## orthorhombic chromium uranium technetium oxide Cr₂UTcO₈ in Cmmm
r2SCAN+U results
first-neighbor distance r(Tc–O): 1.93 Å
first-neighbor distance r(Cr–O): 1.96 Å
first-neighbor distance r(U–O): 2.04 Å

## tetragonal MgCuAu₆ intermetallic in P4/mmm
DFT (r2SCAN) results
nearest-neighbour spacing d(Au–Au): 2.84 Å
first-neighbor distance r(Cu–Au): 2.84 Å
first-neighbor distance r(Mg–Au): 2.86 Å

## orthorhombic PdAg₅ intermetallic in Cmmm
DFT (r2SCAN) results
nearest-neighbour spacing d(Ag–Ag): 2.85 Å
first-neighbor distance r(Pd–Ag): 2.85 Å

## tetragonal Cu₂PdGeSe₄ in I4̄2m
DFT (r2SCAN) results
first-neighbor distance r(Cu–Se): 2.39 Å
first-neighbor distance r(Ge–Se): 2.41 Å
first-neighbor distance r(Pd–Se): 2.49 Å

## monoclinic thallium silver telluride TlAgTe₃ in C2/c
r2SCAN+rVV10 results
first-neighbor distance r(Ag–Te): 2.68 Å
nearest-neighbour spacing d(Te–Te): 2.85 Å
first-neighbor distance r(Tl–Ag): 3.04 Å

## triclinic lithium silver mercury fluoride Li₂AgHgF₆ in P1
DFT (r2SCAN) results
first-neighbor distance r(Li–F): 1.87 Å
first-neighbor distance r(Ag–F): 2.09 Å
first-neighbor distance r(Hg–F): 2.28 Å

## rhombohedral lithium scandium selenide Li₃ScSe₃ in R3̄
DFT (r2SCAN) results
first-neighbor distance r(Li–Se): 2.50 Å
first-neighbor distance r(Sc–Se): 2.72 Å

## orthorhombic Cu₂SiS₃ in Imm2
DFT (r2SCAN) results
first-neighbor distance r(Si–S): 2.10 Å
first-neighbor distance r(Cu–S): 2.27 Å

## orthorhombic cerium palladium germanide CePdGe in Pnma
DFT (r2SCAN) results
first-neighbor distance r(Pd–Ge): 2.58 Å
first-neighbor distance r(Ce–Pd): 3.02 Å
first-neighbor distance r(Ce–Ge): 3.06 Å

## Pt2AuGe4 in R-3m
DFT (r2SCAN) results
first-neighbor distance r(Pt–Ge): 2.51 Å
first-neighbor distance r(Pt–Au): 2.72 Å

## trigonal La₂Pd₄InGa intermetallic in P3̄m1
DFT (r2SCAN) results
first-neighbor distance r(Pd–Ga): 2.71 Å
first-neighbor distance r(Pd–In): 2.73 Å
first-neighbor distance r(La–Pd): 2.97 Å

## monoclinic C₁₈H₁₈O₄S₂ in C2
r2SCAN+rVV10 results
first-neighbor distance r(C–H): 1.08 Å
first-neighbor distance r(C–O): 1.22 Å
nearest-neighbour spacing d(C–C): 1.38 Å
first-neighbor distance r(C–S): 1.76 Å

## V2FeB2 in P4/mbm
DFT (r2SCAN) results
nearest-neighbour spacing d(B–B): 1.76 Å
first-neighbor distance r(Fe–B): 2.24 Å
first-neighbor distance r(V–B): 2.24 Å

## tetragonal Ti₄Nb₃Al intermetallic in P4/mmm
DFT (r2SCAN) results
first-neighbor distance r(Ti–Nb): 2.81 Å
first-neighbor distance r(Ti–Al): 2.83 Å

## monoclinic rubidium sodium thorium sulfide Rb₃NaTh₂S₆ in C2/m
r2SCAN+rVV10 results
first-neighbor distance r(Th–S): 2.80 Å
first-neighbor distance r(Na–S): 2.97 Å
first-neighbor distance r(Rb–S): 3.24 Å

## hexagonal yttrium zinc germanide YZnGe in P6̄m2
DFT (r2SCAN) results
first-neighbor distance r(Zn–Ge): 2.39 Å
first-neighbor distance r(Y–Zn): 3.15 Å

## monoclinic Ba₄Mg₃Zn₂ intermetallic in C2/m
DFT (r2SCAN) results
first-neighbor distance r(Mg–Zn): 2.84 Å
first-neighbor distance r(Ba–Zn): 3.52 Å

## PaTc2Al in P4/mmm
DFT (r2SCAN) results
first-neighbor distance r(Pa–Tc): 2.80 Å
first-neighbor distance r(Tc–Al): 2.80 Å

## tetragonal LaY₂Ni₂B₂N₃ in I4/mmm
DFT (r2SCAN) results
first-neighbor distance r(B–N): 1.45 Å
first-neighbor distance r(Ni–B): 2.13 Å
first-neighbor distance r(La–N): 2.50 Å
first-neighbor distance r(Y–N): 2.50 Å

## YCu4Al2 in I4/mmm
DFT (r2SCAN) results
nearest-neighbour spacing d(Cu–Cu): 2.42 Å
nearest-neighbour spacing d(Al–Al): 2.55 Å
first-neighbor distance r(Y–Cu): 2.78 Å

## orthorhombic zirconium silver nitride Zr₃AgN in Cmcm
DFT (r2SCAN) results
first-neighbor distance r(Zr–N): 2.25 Å
first-neighbor distance r(Zr–Ag): 2.90 Å

## cubic radium ytterbium bismuth oxide Ra₂YbBiO₆ in Fm3̄m
DFT (r2SCAN) results
first-neighbor distance r(Bi–O): 2.11 Å
first-neighbor distance r(Yb–O): 2.20 Å
first-neighbor distance r(Ra–O): 3.05 Å

## trigonal strontium platinum vanadium oxide SrPtV₂O₈ in P3̄m1
DFT (r2SCAN) results
first-neighbor distance r(V–O): 1.64 Å
first-neighbor distance r(Pt–O): 1.97 Å
first-neighbor distance r(Sr–O): 2.62 Å

## monoclinic C₃H₈NaO₆P in P2₁/c
r2SCAN+rVV10 results
first-neighbor distance r(H–O): 0.97 Å
first-neighbor distance r(H–C): 1.09 Å
first-neighbor distance r(C–O): 1.22 Å
first-neighbor distance r(H–P): 1.41 Å
first-neighbor distance r(P–O): 1.51 Å
first-neighbor distance r(Na–O): 2.30 Å

## orthorhombic Mg₈RuIr₂ intermetallic in Immm
DFT (r2SCAN) results
first-neighbor distance r(Mg–Ir): 2.72 Å
nearest-neighbour spacing d(Mg–Mg): 2.72 Å
first-neighbor distance r(Mg–Ru): 2.79 Å

## monoclinic cesium rubidium plutonium oxide Cs₂Rb₂PuO₆ in C2/m
DFT (r2SCAN) results
first-neighbor distance r(Pu–O): 1.96 Å
first-neighbor distance r(Rb–O): 2.81 Å
first-neighbor distance r(Cs–O): 2.94 Å

## CaPbBi2O6 in R3
DFT (r2SCAN) results
first-neighbor distance r(Pb–O): 2.14 Å
first-neighbor distance r(Bi–O): 2.23 Å
first-neighbor distance r(Ca–O): 2.29 Å

## monoclinic lithium rhodium fluoride LiRhF₅ in C2/c
DFT (r2SCAN) results
first-neighbor distance r(Rh–F): 1.88 Å
first-neighbor distance r(Li–F): 1.90 Å

## monoclinic vanadium technetium selenide VTcSe₄ in Cm
r2SCAN+rVV10 results
first-neighbor distance r(V–Se): 2.43 Å
first-neighbor distance r(Tc–Se): 2.46 Å

## tetragonal calcium lanthanum tin nitride Ca₂LaSnN in P4/mmm
DFT (r2SCAN) results
first-neighbor distance r(Ca–N): 2.46 Å
first-neighbor distance r(La–N): 2.53 Å
first-neighbor distance r(La–Sn): 3.48 Å

## triclinic LiCaP₃O₉ in P1̄
DFT (r2SCAN) results
first-neighbor distance r(P–O): 1.49 Å
first-neighbor distance r(Li–O): 1.99 Å
first-neighbor distance r(Ca–O): 2.33 Å

## C16H13IN2S in P-1
r2SCAN+rVV10 results
first-neighbor distance r(C–H): 1.08 Å
first-neighbor distance r(C–N): 1.33 Å
nearest-neighbour spacing d(C–C): 1.36 Å
first-neighbor distance r(C–S): 1.74 Å
first-neighbor distance r(H–I): 2.67 Å